DFT results

[mBJ] SnIrTa (F-43m): conduction-band effective mass = 0.30 mₑ
[rev-vdW-DF2] YBaSe2F (P4/mmm): conduction-band effective mass = 0.31 mₑ
[PBEsol] Zn3CdTe3Se (Pmm2): conduction-band effective mass = 0.07 mₑ
[PBEsol] Bi2Ba2O2Te3 (C2/m) (remark: doubtful): conduction-band effective mass = 0.24 mₑ